[RPBE] sulfur at the [1-10] tilt Σ11 (113) symmetric coincidence-site-lattice grain boundary in FCC Cu, A = 0.85 nm² per solute (remark: only its sign in r2SCAN was checked against measurements): solute-induced change in the work of separation per solute atom in the Rice-Wang model, solute staying where cleavage leaves it (negative = embrittling) = -1.52 eV
[RPBE] P at the Mo Σ3 (111) symmetric tilt GB with [1-10] tilt axis (bcc), A = 0.69 nm² per solute (remark: only its sign in r2SCAN was checked against measurements): ΔW_sep per solute atom (Rice-Wang), solute at the most stable site of either fracture surface, negative for embrittlement = -0.72 eV